1. MgAu$_{14}$In(010) surface (No. 38): DFT (r2SCAN) surface formation energy 0.89 J/m^2
2. La$_3$N$_2$ (No. 164): r2SCAN+rVV10 (remark: the magnetic order is undecided) largest site-resolved magnetic moment 0.05 μB, saturation magnetic polarisation J$_s$ 0.07 T, absolute value of the spin polarization at E$_F$ 17 %
3. LiZr8Nb7C16 (P-1): DFT (r2SCAN) magnetization M 0.00 μB per atom
4. SrCaSn2 (Pmma): DFT (r2SCAN) magnetization M 0.00 μB per atom